DFT results

NaCl-type SrO with 2 Mg substituted for Sr per 16 formula units, a single unstressed quasi-random cell
functional: PBEsol
remark: not checked against measurements
energy of mixing from 0.875 NaCl-type SrO + 0.125 NaCl-type MgO: 162.0 meV per formula unit